[PBE0] Cs14Zr7AsF39 [No. 143]: V/N = 21.6 Å³ per atom
[DFT-HSE06] Ag4CuI4Br [No. 82]: calculated energy band gap = 2.37 eV
[r2SCAN+rVV10] TlReO4 [I41/a]: volumetric mass density = 7.18 g/cm^3, formation energy ΔEcp relative to the most competing phases = -154 meV atom⁻¹, cohesive energy (E_coh) = 5.28 eV atom⁻¹ [expt.: TlReO4 (phase not stated): density 6.89 g/cm³]
[r2SCAN+rVV10] Au2(SO4)3 [No. 9]: calculated lowest direct bandgap = 1.68 eV